First-principles data

r2SCAN+rVV10 gives InAlTe2 (I-42d) a minimum aluminum–tellurium bond distance d_min of 2.62 angstrom and a minimum indium–tellurium bond distance d_min of 3.35 angstrom.

DFT (r2SCAN) predicts that Zr₃Ta₃N (Fd-3m) has a minimum zirconium–nitrogen bond distance d_min of 2.35 angstrom and a Ta–Ta nearest-neighbor distance of 2.73 angstrom.

r2SCAN+U gives RbCeCl4 (Pnma) a minimum cerium–chlorine bond distance d_min of 2.88 angstrom and a minimum rubidium–chlorine bond distance d_min of 3.22 angstrom.

r2SCAN+U predicts that CsBa2UO5 (Immm) has a minimum uranium–oxygen bond distance d_min of 2.15 angstrom, a minimum barium–oxygen bond distance d_min of 2.61 angstrom and a minimum cesium–oxygen bond distance d_min of 3.36 angstrom.

r2SCAN+U gives RbFePdF₆ (P312) a minimum iron–fluorine bond distance d_min of 1.95 angstrom, a minimum palladium–fluorine bond distance d_min of 2.18 angstrom and a minimum rubidium–fluorine bond distance d_min of 2.81 angstrom.

DFT (r2SCAN) gives BaAu₃In (Cmcm) a minimum gold–indium bond distance d_min of 2.72 angstrom, an Au–Au nearest-neighbor distance of 2.79 angstrom and a minimum barium–gold bond distance d_min of 3.37 angstrom.

r2SCAN+U+rVV10 gives K₂AgVCl₆ (I4/m) a minimum vanadium–chlorine bond distance d_min of 2.37 angstrom, a minimum silver–chlorine bond distance d_min of 2.64 angstrom and a minimum potassium–chlorine bond distance d_min of 3.17 angstrom.

r2SCAN+rVV10 predicts that Ca2InAlSe5 (Cmc21) has a minimum aluminum–selenium bond distance d_min of 2.33 angstrom, a minimum indium–selenium bond distance d_min of 2.64 angstrom and a minimum calcium–selenium bond distance d_min of 2.95 angstrom.